Relaxed structures from a DFT study of P on O's site in MgZnO2 (Pmc21)

They can include metastable forms and reference structures, such as a clean host or a free molecule. Learned potentials proposed many of the starting structures, and made any amorphous part.

A periodic cell (Mg16O31PZn16, charge +3), relaxed in r2SCAN with forces of up to 0.14 eV/Å left:
64
Lattice="-6.5291 5.614 5.1527 -6.5291 5.614 -5.1527 -6.5291 -5.614 5.1527" pbc="T T T"
Mg -6.567 4.679 -2.579
O -8.232 3.83 -1.973
O -4.939 3.766 -2.01
O -9.79 6.623 -1.924
Zn -11.352 3.795 -0.18
P -10.339 1.635 -0.082
Mg -13.052 0.859 0.025
Mg -3.179 1.014 0.024
Zn -4.834 3.789 -0.049
Zn -8.26 3.892 -0.012
Zn -11.408 9.383 0.047
Mg -9.868 6.588 0.051
Mg -6.309 1.106 0.155
O -8.718 1.788 0.466
O -12.992 4.702 0.51
O -6.54 4.555 0.617
O -9.846 4.755 0.647
O -11.518 7.469 0.619
O -13.094 10.263 0.621
O -4.741 1.968 0.667
Mg -9.827 -0.97 2.474
Mg -6.661 -0.883 2.519
Mg -3.295 -0.837 2.524
Mg -13.067 4.708 2.483
Zn -14.664 7.658 2.513
Zn -8.316 1.906 2.61
Zn -4.89 1.932 2.647
Zn -14.723 1.969 2.6
Mg -6.6 4.644 2.598
Mg -9.868 4.706 2.602
Zn -11.491 7.5 2.581
Zn -11.456 1.882 2.906
O -4.977 -1.717 2.958
O -6.626 1.013 3.018
O -8.251 3.757 3.142
O -8.211 -1.872 3.151
O -9.855 0.882 3.195
O -13.104 0.951 3.179
O -11.503 3.769 3.167
O -4.985 3.781 3.224
O -9.887 6.563 3.227
O -14.741 3.939 3.258
O -13.3 6.529 3.385
O -16.436 6.628 3.519
Mg -14.949 5.574 4.555
Mg -6.567 0.979 5.046
Zn -8.14 -1.833 5.123
Zn -8.204 3.758 5.132
Mg -13.041 0.803 5.166
Mg -9.805 0.961 5.161
Zn -11.486 3.84 5.181
Zn -14.594 3.318 5.27
O -11.47 1.885 5.689
O -16.144 4.439 5.682
O -9.825 4.742 5.713
O -13.257 4.818 5.664
O -8.049 -3.703 5.781
O -9.773 -0.873 5.795
O -8.193 1.859 5.752
O -14.655 1.577 5.861
Zn -11.626 2.027 7.638
Mg -9.946 -1.007 7.704
Zn -14.743 1.834 7.836
O -13.042 0.924 8.378

A periodic cell (Mg16O31PZn16, atomic moments summing to 0.6 μB), relaxed in r2SCAN:
64
Lattice="-6.5291 5.614 5.1527 -6.5291 5.614 -5.1527 -6.5291 -5.614 5.1527" pbc="T T T"
Mg -9.758 4.7 -2.591
Mg -6.531 4.677 -2.558
O -8.166 3.755 -1.986
O -4.893 3.755 -2.033
O -9.774 6.568 -2
Mg -9.528 0.711 -0.229
Zn -4.896 3.735 -0.057
Zn -11.417 4.012 -0.095
Mg -6.491 0.981 -0.001
Mg -3.295 0.983 0.001
Zn -8.207 3.739 -0.005
Mg -9.77 6.657 -0.039
Zn -11.419 9.389 0.021
O -8.162 1.84 0.568
O -4.894 1.88 0.6
O -6.53 4.621 0.584
O -13.092 4.819 0.591
O -9.746 4.825 0.595
O -11.423 7.488 0.566
O -13.116 10.213 0.616
P -11.4 1.938 0.663
Mg -6.531 4.564 2.522
Zn -14.637 7.512 2.546
Zn -11.42 7.484 2.547
Mg -9.789 -0.929 2.589
Mg -6.558 -0.914 2.557
Zn -14.62 1.846 2.568
Zn -8.234 1.846 2.565
Zn -4.897 1.867 2.581
Mg -13.025 4.674 2.564
Mg -9.821 4.674 2.567
Zn -11.448 1.878 2.896
O -16.262 6.453 3.005
O -4.895 -1.775 3.069
O -6.55 0.955 3.149
O -14.653 3.743 3.13
O -8.192 3.744 3.129
O -8.152 -1.852 3.163
O -4.892 3.749 3.182
O -13.044 6.544 3.191
O -9.799 6.544 3.194
O -13.102 0.876 3.344
O -9.769 0.891 3.328
O -11.424 3.831 3.302
Mg -6.777 -4.897 4.962
Zn -8.108 -1.871 5.142
Mg -6.544 1.039 5.11
Zn -14.612 3.702 5.115
Zn -8.232 3.704 5.113
Mg -13.059 0.913 5.298
Mg -9.794 0.917 5.29
Zn -11.422 3.77 5.267
O -8.156 -3.77 5.723
O -9.787 -0.992 5.721
O -8.167 1.872 5.737
O -14.678 1.874 5.751
O -11.426 1.869 5.806
O -16.255 4.603 5.764
O -13.077 4.743 5.758
O -9.766 4.743 5.762
Mg -9.783 -1.059 7.658
Zn -14.731 1.899 7.712
Zn -11.417 1.882 7.843
O -13.104 0.848 8.194

A periodic cell (Mg16O31PZn16, charge +2, atomic moments summing to 0.5 μB), relaxed in r2SCAN with forces of up to 0.17 eV/Å left:
64
Lattice="-6.5291 5.614 5.1527 -6.5291 5.614 -5.1527 -6.5291 -5.614 5.1527" pbc="T T T"
Mg -6.56 4.587 -2.565
Mg -9.709 4.724 -2.609
O -8.183 3.709 -1.982
O -4.896 3.759 -1.981
O -9.798 6.568 -1.998
Zn -11.43 4.119 -0.332
Mg -9.591 0.849 -0.051
Mg -6.489 0.971 -0.019
Mg -3.303 0.972 -0.019
Zn -4.897 3.75 0.012
Zn -8.154 3.754 -0.012
Mg -9.787 6.688 -0.041
Zn -11.426 9.375 0.034
O -13.1 4.818 0.483
O -9.756 4.815 0.481
O -8.123 1.871 0.595
O -4.896 1.874 0.579
O -11.426 7.508 0.603
O -13.083 10.297 0.618
O -6.532 4.638 0.669
P -11.425 2.418 1.134
Mg -13.096 4.678 2.442
Mg -9.755 4.678 2.44
Mg -6.614 -0.889 2.543
Zn -4.896 1.883 2.549
O -11.425 3.418 2.482
Mg -9.762 -1.027 2.587
Zn -14.689 1.871 2.578
Zn -8.162 1.871 2.578
Mg -16.326 4.597 2.614
Mg -6.525 4.598 2.614
Zn -14.652 7.462 2.609
Zn -11.425 7.485 2.574
O -4.897 -1.813 2.892
O -8.138 -1.905 3.171
O -6.523 0.955 3.155
Zn -11.424 1.361 3.238
O -14.641 3.748 3.152
O -8.21 3.748 3.151
O -4.897 3.738 3.217
O -16.342 6.515 3.173
O -13.029 6.481 3.173
O -9.822 6.48 3.173
O -13.205 0.797 3.343
O -9.644 0.796 3.346
Mg -6.73 -4.764 5.101
Zn -8.17 -1.86 5.141
Mg -6.536 1.077 5.111
Zn -14.664 3.728 5.128
Zn -8.187 3.73 5.127
Mg -13.161 0.882 5.311
Mg -9.69 0.883 5.314
O -11.426 1.809 5.624
Zn -11.426 3.737 5.593
O -8.198 -3.743 5.748
O -13.062 4.71 5.714
O -9.789 4.71 5.715
O -9.79 -0.976 5.821
O -14.707 1.906 5.799
O -8.146 1.909 5.8
O -16.296 4.681 5.77
Zn -11.425 1.837 7.735
Zn -14.728 1.848 7.762
O -13.038 0.902 8.325

A periodic cell (Mg16O31PZn16, charge +5), relaxed in r2SCAN with forces of up to 0.61 eV/Å left:
64
Lattice="-6.5291 5.614 5.1527 -6.5291 5.614 -5.1527 -6.5291 -5.614 5.1527" pbc="T T T"
Mg -6.587 4.738 -2.549
O -8.221 3.798 -1.985
O -4.956 3.786 -2.045
O -9.788 6.561 -1.891
Zn -4.861 3.781 -0.073
Zn -11.465 4.017 -0.148
Mg -3.223 1.015 -0.008
P -10.116 1.09 0.032
Zn -8.274 3.797 -0.041
Mg -9.856 6.562 0.078
Zn -11.601 9.348 0.056
O -8.624 1.677 0.444
O -9.943 -0.431 0.521
Mg -6.382 1.138 0.466
O -13.108 4.782 0.464
O -6.585 4.482 0.629
O -9.872 4.656 0.634
O -11.507 7.49 0.624
O -13.133 10.372 0.647
O -4.734 1.989 0.671
Mg -13.031 4.73 2.408
Zn -14.446 7.694 2.435
Mg -6.643 -0.968 2.532
Mg -9.865 -0.9 2.547
Mg -3.307 -0.896 2.554
Zn -14.75 1.878 2.552
Zn -4.803 1.939 2.643
Mg -6.597 4.606 2.6
Mg -9.851 4.683 2.604
Zn -11.483 7.497 2.637
Zn -8.322 1.92 2.656
O -6.594 0.993 2.855
Zn -11.496 1.912 2.981
O -8.264 -1.849 3.102
O -4.964 -1.839 3.101
O -9.877 0.939 3.213
O -11.515 3.796 3.155
O -8.244 3.752 3.173
O -9.871 6.546 3.188
O -13.133 0.984 3.264
O -4.97 3.765 3.275
O -14.715 3.918 3.258
O -13.225 6.524 3.409
O -16.414 6.487 3.578
Mg -14.668 5.553 4.38
Mg -6.567 1.038 4.949
Zn -14.212 3.197 5.032
Mg -6.638 -4.689 5.096
Zn -8.252 -1.797 5.087
Mg -13.043 0.734 5.249
Mg -9.806 1.004 5.187
Zn -11.427 3.842 5.151
Zn -8.234 3.817 5.153
O -11.491 1.903 5.711
O -8.161 1.904 5.706
O -13.253 4.763 5.669
O -8.112 -3.649 5.758
O -9.832 -0.836 5.792
O -14.674 1.638 5.837
O -9.848 4.762 5.752
Mg -9.944 -1.038 7.694
Zn -11.558 1.929 7.672
Zn -14.761 1.857 7.808
O -13.066 0.903 8.318

A periodic cell (Mg16O31PZn16, charge +4, atomic moments summing to 0.6 μB), relaxed in r2SCAN with forces of up to 0.26 eV/Å left:
64
Lattice="-6.5291 5.614 5.1527 -6.5291 5.614 -5.1527 -6.5291 -5.614 5.1527" pbc="T T T"
Mg -6.554 4.697 -2.581
O -8.214 3.821 -1.976
O -4.931 3.771 -2.019
O -9.785 6.584 -1.92
Zn -11.422 3.911 -0.16
P -10.197 1.616 -0.141
Zn -4.836 3.795 -0.058
Mg -3.178 1.013 0.034
Zn -8.214 3.916 -0.028
Mg -9.867 6.551 0.047
Zn -11.413 9.373 0.045
Mg -6.23 1.051 0.153
O -8.69 1.775 0.443
O -13.048 4.723 0.512
O -6.528 4.579 0.615
O -9.853 4.688 0.637
O -11.499 7.463 0.624
O -13.079 10.289 0.619
O -4.719 1.986 0.679
Mg -9.825 -0.948 2.479
Mg -6.647 -0.905 2.525
Mg -3.294 -0.872 2.525
Mg -13.073 4.687 2.475
Zn -14.546 7.684 2.464
Zn -8.289 1.907 2.635
Zn -14.725 1.952 2.61
Mg -6.583 4.635 2.593
Mg -9.854 4.695 2.605
Zn -11.448 7.514 2.584
Zn -4.875 1.913 2.655
O -4.967 -1.784 3.033
O -6.61 0.992 3.011
Zn -11.463 1.898 2.972
O -8.216 -1.876 3.128
O -8.235 3.758 3.138
O -9.853 0.904 3.177
O -13.103 0.957 3.18
O -11.498 3.783 3.15
O -4.981 3.762 3.232
O -9.878 6.548 3.233
O -14.744 3.92 3.267
O -13.291 6.507 3.392
O -16.418 6.619 3.532
Mg -14.849 5.562 4.495
Mg -6.563 1 5.034
Zn -8.193 -1.826 5.103
Zn -8.202 3.786 5.124
Mg -6.597 -4.745 5.155
Mg -13.054 0.824 5.163
Mg -9.797 0.974 5.156
Zn -11.489 3.839 5.152
Zn -14.679 3.344 5.31
O -11.47 1.893 5.669
O -8.18 1.883 5.727
O -16.18 4.576 5.66
O -9.84 4.737 5.719
O -13.244 4.79 5.674
O -8.069 -3.678 5.787
O -9.785 -0.854 5.789
O -14.679 1.588 5.858
Zn -11.657 1.996 7.595
Mg -9.94 -1.062 7.686
Zn -14.747 1.828 7.835
O -13.044 0.916 8.374

A periodic cell (Mg16O31PZn16, charge +7), relaxed in r2SCAN with forces of up to 0.30 eV/Å left:
64
Lattice="-6.5291 5.614 5.1527 -6.5291 5.614 -5.1527 -6.5291 -5.614 5.1527" pbc="T T T"
O -8.195 3.758 -1.988
Mg -6.576 4.711 -1.895
O -9.824 6.536 -1.925
Zn -11.463 8.929 -0.595
Mg -9.477 0.827 -0.363
Mg -6.494 0.99 -0.092
Zn -11.409 4.167 -0.122
Mg -3.303 1.007 -0.038
Zn -8.309 3.718 -0.027
Mg -9.771 6.591 0.026
O -6.551 4.717 0.326
O -8.156 1.853 0.504
Zn -4.92 3.707 0.481
O -11.479 7.473 0.522
O -4.916 1.845 0.552
O -9.787 4.73 0.643
O -13.014 4.718 0.698
O -12.418 -0.487 0.927
P -11.023 -0.63 1.507
O -10.38 0.611 2.192
Zn -7.872 2.033 2.378
Mg -6.617 4.762 2.374
Mg -6.547 -0.936 2.531
Mg -3.228 -0.919 2.538
Zn -4.902 1.631 2.484
Zn -11.371 7.429 2.473
Zn -14.519 7.606 2.512
Zn -14.751 1.875 2.65
Mg -13.027 4.714 2.647
Mg -9.787 4.741 2.581
O -11.162 -1.628 2.697
O -4.958 3.762 2.761
O -16.328 6.523 2.881
Zn -11.602 2.032 3.005
O -8.132 3.788 3.113
O -13.001 6.617 3.123
O -4.885 -1.804 3.171
O -6.587 0.915 3.192
O -14.675 3.789 3.194
O -11.368 3.832 3.227
O -9.794 6.602 3.172
O -8.065 -1.827 3.308
O -13.12 1.007 3.318
Mg -9.57 -0.765 3.636
Mg -6.889 -4.839 5.036
Zn -8.541 3.559 4.968
Zn -14.527 3.66 5.123
Mg -6.599 0.931 5.155
Zn -11.448 3.887 5.234
Zn -7.914 -2.001 5.269
Mg -13.12 1.082 5.276
O -16.583 4.622 5.509
O -9.789 -0.853 5.57
O -8.181 1.876 5.692
O -13.109 4.784 5.734
O -9.756 4.769 5.732
O -8.215 -3.781 5.833
O -14.754 1.922 5.818
O -11.496 1.996 5.766
Mg -9.87 1.065 5.992
Mg -9.721 -1.051 7.621
Zn -14.759 1.991 7.758
Zn -11.577 1.976 7.81
O -13.105 0.916 8.319

A periodic cell (Mg16O31PZn16, charge +6, atomic moments summing to 0.5 μB), relaxed in r2SCAN with forces of up to 0.51 eV/Å left:
64
Lattice="-6.5291 5.614 5.1527 -6.5291 5.614 -5.1527 -6.5291 -5.614 5.1527" pbc="T T T"
O -4.629 3.929 -2.476
O -8.182 3.775 -1.994
Mg -6.563 4.736 -1.938
O -9.818 6.544 -1.932
Zn -11.552 8.929 -0.602
Mg -9.656 1.043 -0.283
Mg -6.505 0.963 -0.077
Mg -3.26 0.971 -0.045
Zn -11.423 3.818 0.004
Zn -8.291 3.759 -0.024
Mg -9.796 6.552 0.022
O -6.534 4.75 0.315
O -4.897 1.835 0.534
O -8.141 1.88 0.501
Zn -4.928 3.704 0.529
O -11.482 7.479 0.518
O -9.817 4.699 0.637
O -13.006 4.703 0.703
O -12.387 -0.546 0.898
P -10.989 -0.671 1.5
O -10.329 0.551 2.204
Zn -7.875 2.043 2.378
Mg -6.642 4.808 2.386
Zn -4.894 1.619 2.468
Mg -16.264 4.604 2.533
Zn -11.37 7.4 2.474
Zn -14.522 7.603 2.536
Mg -6.548 -0.942 2.558
Mg -3.254 -0.926 2.564
Zn -14.752 1.876 2.638
Zn -11.635 2.087 2.596
Mg -9.804 4.721 2.575
Mg -13.043 4.715 2.65
O -4.983 3.776 2.757
O -16.308 6.553 2.913
O -8.139 3.789 3.117
O -13.001 6.613 3.136
O -4.897 -1.781 3.21
O -6.584 0.927 3.182
O -13.068 1.039 3.242
O -14.685 3.78 3.191
O -11.39 3.813 3.22
O -9.788 6.583 3.159
O -8.09 -1.829 3.316
Mg -9.603 -0.779 3.65
Zn -8.505 3.596 4.995
Mg -6.637 -4.603 5.116
Mg -6.576 0.891 5.148
Zn -14.583 3.683 5.137
Mg -13.09 1.125 5.201
Zn -11.462 3.833 5.207
Zn -7.944 -1.979 5.3
O -16.58 4.622 5.468
O -9.791 -0.846 5.596
O -8.152 1.885 5.695
O -9.79 4.738 5.749
O -13.114 4.753 5.749
O -8.194 -3.788 5.822
O -14.755 1.904 5.795
O -11.498 1.985 5.833
Mg -9.856 1.082 6.011
Zn -14.744 1.977 7.753
Zn -11.581 2 7.836
O -13.111 0.935 8.354

A periodic cell (Mg16O31PZn16, charge +5), relaxed in r2SCAN with forces of up to 0.56 eV/Å left:
64
Lattice="-6.5291 5.614 5.1527 -6.5291 5.614 -5.1527 -6.5291 -5.614 5.1527" pbc="T T T"
O -6.569 4.849 -4.068
Mg -9.779 4.731 -2.498
P -6.555 5.103 -2.45
O -7.797 4.13 -2.053
O -5.29 4.15 -2.069
O -9.834 6.604 -1.924
Zn -11.124 9.334 -0.11
Mg -13.062 1.04 0.043
Mg -6.534 1.025 0.002
Zn -11.45 3.782 0.007
Mg -9.806 6.62 0.03
Mg -9.844 0.983 0.065
Mg -3.219 0.987 0.064
Zn -8.139 3.819 0.072
Zn -4.93 3.827 0.066
O -8.189 1.935 0.496
O -4.875 1.94 0.482
O -13.064 4.738 0.642
O -9.79 4.741 0.577
O -11.452 1.91 0.673
O -6.534 4.752 0.659
O -11.542 7.583 0.758
Mg -13.043 8.47 1.812
Mg -6.534 -0.967 2.546
Zn -4.942 1.845 2.479
Zn -8.11 1.856 2.493
Mg -9.688 4.61 2.539
Zn -14.939 2.062 2.552
Zn -11.174 2.076 2.55
Mg -13.063 4.63 2.591
Mg -6.527 4.672 2.629
Zn -14.906 6.982 2.614
Zn -11.218 6.953 2.629
Mg -9.828 -0.873 2.651
O -6.526 0.912 3.11
O -13.062 6.708 3.101
O -8.207 -1.824 3.182
O -4.868 -1.83 3.19
O -9.756 0.999 3.223
O -8.11 3.702 3.213
O -4.938 3.696 3.191
O -14.736 3.848 3.203
O -11.385 3.857 3.204
O -16.509 6.439 3.257
O -9.6 6.44 3.257
Mg -6.526 0.892 5.03
Zn -8.421 3.762 5.077
Zn -8.146 -1.831 5.151
Mg -9.774 1.025 5.175
Zn -14.676 3.828 5.209
Zn -11.438 3.826 5.211
Mg -13.06 1.024 5.429
O -9.805 -0.862 5.712
O -14.72 1.931 5.75
O -13.059 4.775 5.725
O -8.142 -3.698 5.822
O -11.399 1.93 5.752
O -8.03 1.977 5.91
O -16.321 4.747 5.855
O -9.805 4.753 5.859
Mg -9.891 -0.999 7.675
Zn -14.626 1.944 7.754
Zn -11.491 1.938 7.758
O -13.06 0.919 8.385

A periodic cell (Mg16O31PZn16, charge +3), relaxed in r2SCAN with forces of up to 0.11 eV/Å left:
64
Lattice="-6.5291 5.614 5.1527 -6.5291 5.614 -5.1527 -6.5291 -5.614 5.1527" pbc="T T T"
O -6.402 4.979 -4.146
Mg -9.786 4.644 -2.516
O -8.235 3.528 -2.032
O -5.306 4.331 -2.005
O -9.863 6.537 -1.945
Zn -8.18 3.807 -0.08
Mg -9.789 0.978 0.047
Mg -6.54 0.995 0.011
Zn -11.439 3.85 -0.019
Zn -5 3.845 0.044
Mg -9.864 6.662 0.006
Zn -11.261 9.475 -0.012
Mg -3.247 0.986 0.087
O -11.38 1.977 0.472
O -4.899 1.953 0.507
O -8.162 1.919 0.555
O -13.08 4.757 0.64
O -9.808 4.795 0.586
O -6.603 4.702 0.691
O -11.609 7.678 0.812
Mg -13.177 8.769 1.989
Zn -4.917 1.848 2.515
Zn -11.266 1.877 2.486
Zn -8.075 1.878 2.514
Mg -9.735 4.577 2.525
Mg -6.568 -0.954 2.562
P -12.685 0.05 2.551
Zn -14.707 1.709 2.621
Mg -13.095 4.573 2.594
Mg -6.532 4.614 2.64
Zn -11.335 6.936 2.602
Mg -9.814 -0.815 2.685
Zn -14.968 7.249 2.74
O -11.402 3.732 3.144
O -8.229 -1.826 3.226
O -4.934 -1.841 3.159
O -6.498 0.916 3.17
O -14.697 3.616 3.176
O -8.134 3.734 3.234
O -4.933 3.698 3.247
O -16.489 6.314 3.249
O -13.108 6.571 3.155
O -9.642 1.032 3.28
O -9.706 6.428 3.27
Mg -6.494 -4.501 5.042
Mg -6.566 0.962 5.11
Zn -8.533 3.683 5.074
Zn -11.499 3.756 5.145
Zn -8.158 -1.852 5.208
Mg -9.766 0.988 5.221
Zn -14.709 3.789 5.165
O -9.836 -0.914 5.728
Mg -13.112 1 5.735
O -13.09 4.734 5.732
O -8.119 -3.744 5.793
O -14.787 1.932 5.797
O -11.405 1.89 5.78
O -9.884 4.74 5.822
O -8.067 1.989 5.899
O -16.294 4.755 5.881
Mg -9.818 -1.114 7.695
Zn -11.395 1.92 7.796
Zn -14.764 1.954 7.789
O -13.094 0.929 8.212

A periodic cell (Mg16O31PZn16, charge +2, atomic moments summing to 0.6 μB), relaxed in r2SCAN with forces of up to 0.10 eV/Å left:
64
Lattice="-6.5291 5.614 5.1527 -6.5291 5.614 -5.1527 -6.5291 -5.614 5.1527" pbc="T T T"
Mg -6.574 4.37 -2.636
O -9.873 6.573 -2.125
O -8.241 3.687 -1.986
O -4.906 3.675 -2.013
Mg -9.784 6.535 -0.166
Mg -6.583 0.941 -0.027
Mg -3.393 0.877 -0.035
Zn -8.17 3.698 0.005
Zn -4.958 3.714 -0.027
Zn -11.443 3.776 0.022
Zn -11.413 9.311 0.012
Mg -9.824 0.906 0.06
O -4.957 1.836 0.549
O -11.481 1.848 0.6
O -8.207 1.822 0.596
O -13.072 4.707 0.589
O -9.779 4.716 0.558
O -11.362 7.432 0.553
O -13.083 10.297 0.578
O -6.56 4.526 0.789
Zn -14.963 2.069 2.21
Mg -6.557 -0.929 2.528
Zn -5.003 1.87 2.516
Mg -13.103 4.682 2.541
Mg -9.813 4.65 2.523
Zn -11.448 7.413 2.529
Mg -9.842 -0.981 2.561
Mg -3.295 -0.944 2.56
Zn -8.203 1.829 2.563
Zn -11.34 1.981 2.554
Zn -14.745 7.407 2.581
Mg -6.613 4.463 2.747
O -14.809 3.86 3.022
O -8.18 -1.814 3.128
O -9.863 0.896 3.145
O -9.818 6.493 3.137
O -4.941 -1.789 3.201
O -6.585 0.917 3.17
O -8.286 3.679 3.226
O -4.92 3.71 3.206
O -11.464 3.795 3.154
O -13.084 6.533 3.161
O -16.362 6.511 3.259
P -13.466 1.136 3.584
O -14.316 1.655 4.963
Zn -14.701 3.836 4.971
Mg -6.531 -4.691 5.098
Zn -8.205 -1.693 5.133
Mg -9.817 0.972 5.118
Mg -6.515 0.961 5.133
Zn -11.456 3.722 5.148
Zn -8.245 3.688 5.196
O -8.236 -3.721 5.407
O -9.885 -0.894 5.716
O -13.105 4.655 5.706
O -8.164 1.816 5.755
O -16.306 4.616 5.751
O -9.836 4.668 5.76
O -11.356 1.9 5.871
Mg -12.918 0.815 6.084
Mg -9.933 -0.899 7.682
Zn -11.283 2.002 7.853
O -13.083 0.889 8.149
Zn -14.764 1.92 8.279

A periodic cell (Mg16O31PZn16, charge +1), relaxed in r2SCAN:
64
Lattice="-6.5291 5.614 5.1527 -6.5291 5.614 -5.1527 -6.5291 -5.614 5.1527" pbc="T T T"
Mg -6.53 4.158 -3.003
Mg -9.793 4.682 -2.569
O -8.211 3.596 -2.147
O -4.847 3.596 -2.147
O -9.922 6.547 -1.983
Zn -8.167 3.789 -0.193
Zn -4.891 3.789 -0.193
O -6.529 5.152 -0.23
Mg -13.058 1.05 0.036
Mg -6.529 0.968 -0.02
Mg -9.778 6.592 -0.025
Zn -11.22 9.286 -0.032
Mg -9.766 0.995 0.075
Mg -3.291 0.994 0.074
Zn -11.407 3.794 0.072
O -13.058 10.267 0.213
O -8.116 1.971 0.532
O -4.941 1.97 0.531
O -11.418 1.896 0.647
O -13.058 4.71 0.632
O -9.716 4.725 0.569
O -11.437 7.457 0.584
Zn -8.101 1.888 2.515
Zn -4.957 1.889 2.515
Mg -9.767 4.656 2.534
Mg -9.794 -0.932 2.583
Mg -6.529 -0.942 2.601
Mg -13.058 4.596 2.591
Zn -14.718 7.311 2.563
Zn -11.399 7.311 2.563
Zn -14.785 1.852 2.686
Zn -11.331 1.851 2.686
O -8.189 3.736 3.141
O -4.87 3.737 3.141
O -8.164 -1.803 3.247
O -4.894 -1.803 3.247
O -9.666 0.932 3.17
O -6.529 0.929 3.162
O -14.733 3.765 3.156
O -11.383 3.765 3.156
O -13.058 6.466 3.176
Mg -6.53 4.645 3.302
O -16.329 6.464 3.27
O -9.789 6.463 3.27
P -13.057 0.557 3.425
Mg -6.529 0.942 5.12
Mg -9.809 0.977 5.128
Zn -8.367 3.672 5.12
Zn -14.672 3.777 5.136
Zn -11.445 3.777 5.135
Zn -8.18 -1.82 5.225
O -9.871 -0.889 5.722
O -8.15 1.843 5.736
O -8.169 -3.718 5.799
O -16.287 4.738 5.781
O -13.058 4.719 5.776
O -9.829 4.738 5.781
O -14.806 1.971 5.901
O -11.31 1.971 5.901
Mg -13.058 1.168 6.013
Mg -9.82 -0.958 7.687
Zn -14.858 1.974 7.879
Zn -11.26 1.974 7.879
O -13.059 0.97 8.159

A periodic cell (Mg16O31PZn16, charge +3), relaxed in r2SCAN:
64
Lattice="-6.5291 5.614 5.1527 -6.5291 5.614 -5.1527 -6.5291 -5.614 5.1527" pbc="T T T"
Mg -9.781 4.803 -2.549
O -7.776 4.397 -2.212
O -4.806 3.578 -2.083
O -9.975 6.625 -1.911
P -6.845 5.71 -1.73
O -6.568 5.107 -0.171
Zn -11.122 9.367 -0.192
Zn -4.806 3.79 -0.146
Mg -9.786 1.005 0.042
Mg -6.516 0.971 0.014
Zn -11.452 3.785 0.048
Mg -9.883 6.66 0.046
Mg -3.269 0.995 0.118
Zn -8.18 3.842 0.1
O -13.045 10.28 0.122
O -8.133 1.988 0.485
O -4.926 1.967 0.531
O -11.448 1.882 0.587
O -13.051 4.76 0.648
O -9.788 4.765 0.591
O -11.557 7.645 0.693
Mg -12.813 9.271 1.792
Zn -8.166 1.848 2.511
Zn -5.004 1.893 2.498
Zn -14.686 7.078 2.54
Mg -9.767 -0.955 2.6
Mg -6.498 -0.949 2.617
Zn -11.428 1.694 2.555
Mg -13.045 4.563 2.602
Mg -9.854 4.575 2.561
Zn -11.297 7.283 2.684
Zn -14.786 1.873 2.777
O -4.878 3.763 3.05
O -8.21 3.714 3.08
O -4.816 -1.8 3.231
O -9.756 0.922 3.179
O -6.576 0.938 3.166
O -11.456 3.587 3.161
O -14.726 3.775 3.192
Mg -6.549 4.645 3.237
O -16.325 6.494 3.233
O -13.021 6.475 3.195
O -8.131 -1.825 3.263
O -9.743 6.381 3.312
Mg -6.554 -4.569 5.122
Mg -9.791 1.029 5.136
Mg -6.54 0.984 5.118
Zn -11.451 3.766 5.147
Zn -8.377 3.786 5.058
Zn -8.142 -1.846 5.238
Zn -14.651 3.797 5.18
O -9.8 -0.844 5.71
O -11.376 1.927 5.828
O -8.109 1.989 5.845
O -13.04 4.727 5.793
O -9.85 4.731 5.811
O -16.272 4.769 5.789
O -8.147 -3.734 5.879
O -14.843 1.976 5.897
Mg -13.113 1.153 6.053
Mg -9.803 -0.969 7.651
Zn -11.288 1.983 7.82
Zn -14.872 1.966 7.883
O -13.065 0.977 8.128

A periodic cell (Mg16O31PZn16, charge +5), relaxed in r2SCAN with forces of up to 0.44 eV/Å left:
64
Lattice="-6.5291 5.614 5.1527 -6.5291 5.614 -5.1527 -6.5291 -5.614 5.1527" pbc="T T T"
O -6.449 4.888 -4.036
Mg -9.741 4.743 -2.511
P -6.464 5.09 -2.422
O -7.744 4.145 -2.073
O -5.234 4.071 -2.049
O -9.833 6.62 -1.943
Zn -11.168 9.387 -0.1
Mg -9.842 0.997 0.039
Mg -6.527 1.031 -0.021
Mg -3.21 0.985 0.046
Zn -11.449 3.788 -0.035
Mg -9.826 6.656 0.014
Mg -13.05 1.048 0.054
Zn -8.138 3.83 0.068
Zn -4.919 3.815 0.078
O -8.184 1.941 0.47
O -4.869 1.929 0.483
O -9.792 4.765 0.526
O -13.056 4.738 0.618
O -6.526 4.76 0.64
O -11.436 1.933 0.658
O -11.568 7.621 0.739
Mg -13.123 8.501 1.733
Mg -6.517 -0.954 2.527
Zn -8.115 1.851 2.465
Zn -4.953 1.86 2.48
Zn -14.975 2.112 2.525
Zn -11.145 2.088 2.533
Mg -9.728 4.674 2.488
Mg -9.8 -0.878 2.629
Mg -13.036 4.665 2.569
Mg -6.538 4.69 2.61
Zn -14.893 6.962 2.624
Zn -11.214 7.162 2.656
O -6.534 0.921 3.104
O -8.15 3.721 3.136
O -13.058 6.73 3.081
O -8.182 -1.822 3.161
O -4.845 -1.819 3.151
O -9.749 0.988 3.218
O -4.953 3.714 3.189
O -14.724 3.885 3.181
O -11.377 3.86 3.194
O -16.52 6.456 3.232
O -9.625 6.489 3.232
Mg -6.531 0.894 5.023
Zn -8.537 3.682 4.969
Zn -8.137 -1.828 5.129
Mg -9.793 0.996 5.171
Zn -14.672 3.834 5.189
Zn -11.447 3.83 5.199
Mg -13.061 1.021 5.343
O -9.796 -0.877 5.717
O -14.712 1.934 5.722
O -11.409 1.929 5.724
O -13.057 4.785 5.709
O -8.138 -3.693 5.812
O -9.79 4.749 5.841
O -16.308 4.761 5.833
O -8.067 1.969 5.876
Mg -9.903 -0.986 7.677
Zn -14.609 1.942 7.728
Zn -11.506 1.944 7.729
O -13.06 0.925 8.398
